compound; space group; functional; bulk modulus K [GPa]
HfCs₂F₄Cl₂; C2/m, monoclinic; DFT (r2SCAN); 15